formula; case; theory; remark; substitution energy of Br for Ti (Br referenced to gas-phase HBr minus ½ H2, Ti to solid Ti) [eV]
Br in place of one Ti atom 2.8 Å below the Si/Ti-terminated C54-TiSi2(131) surface; axes a < b < c, Br relaxes off the site; r2SCAN+rVV10 on rescaled rev-vdW-DF2 geometries; "the same calculation in rev-vdW-DF2 missed its lab check on pure metals; a host atom moved far off its site; metastable, as a structure with a displaced host atom lies over 1 eV lower"; 5.70